Calculated properties

Crystal & Space group & Case & Functional & Remark & Result \\
\hline
LaPd2Pt2Ag & Imm2 & - & BEEF-vdW & - & density of states within about 0.4 eV of the Fermi energy 0.673 states/eV per atom \\
BiSbV2O8 & P2 & under biaxial strain of +4.5% in the (100) plane, other dimensions fixed & PBEsol & without LO-TO splitting & highest-frequency Γ mode without LO–TO splitting 883 cm-1 \\